1. orthorhombic Hg2GeO4 (Fddd, #70), electron trapped by its own lattice distortion: r²SCAN+rVV10 (remark: no self-trapped carrier was found) self-trapping energy 0.00 eV
2. CuScS2 (P3m1), self-trapped electron: r²SCAN (remark: no self-trapped carrier was found) self-trapping energy 0.00 eV
3. Ru3Al2Si3 (P-1), self-trapped electron: r²SCAN (remark: no self-trapped carrier was found) self-trapping energy 0.00 eV
4. AgPS (Pnma), self-trapped electron: r²SCAN (remark: no self-trapped carrier was found) self-trapping energy 0.00 eV